compound, space group, system, functional, remark, photoluminescence linewidth at 0 K for recombination of a valence-band hole with the defect in charge state -3 [eV]
zinc-blende Si₀.₅Ge₀.₅, F-43m, "silicon-site vacancy neighboring a boron-on-silicon substitution, ordered compound, not a random alloy, M_tot(q = -2) = 1 μB, M_tot(q = -3) = 0 μB", DD-r2SCAN, the spin is unsure; the same atoms are lower as another defect; a lower electronic state was found; the pair isn't bound at some charges; such values missed their lab check, 0.10